bixbyite In2O3, Mo_In–F_i center, charge 0, spin 1, on the In site with 6 O at a mean 2.19 Å, about C1 symmetry, nucleus: In with 6 O at 2.13 to 2.25 Å, 3.34 Å from the atom with the most spin | DFT-HSE06 (remark: rough, as it's sensitive to the k-mesh; the isotropic part lacks core polarization) | isotropic ¹¹⁵In hyperfine coupling a 127 MHz | axial ¹¹⁵In hyperfine coupling b (A∥ = a + 2b) 2.46 MHz
cubic InP [#216], Cd_In–Cd_In center, charge -1, spin 1/2, about C2v symmetry, nucleus: In with 4 P at 2.55 to 2.57 Å, 6.4 Å from the atom with the most spin, mean of 2 alike | r²SCAN on HSE06 geometries (remark: probably depends on the cell's size; rough, as it's sensitive to the k-mesh; the isotropic part lacks core polarization; in a test radical the isotropic part was over 25% off the all-electron value) | isotropic ¹¹⁵In hyperfine coupling a -27.8 MHz | axial ¹¹⁵In hyperfine coupling b (A∥ = a + 2b) 5.02 MHz